Simulation summary

| crystal | space group | method | remark | formation energy from the elements [eV atom⁻¹] |
|---|---|---|---|---|
| Ga₂Cu₂CaSr | P3̄m1, trigonal | GGA-PBEsol | - | -0.29 |
| CsPN₂ | Fd3̄m, cubic | HSE | doubtful | -0.38 |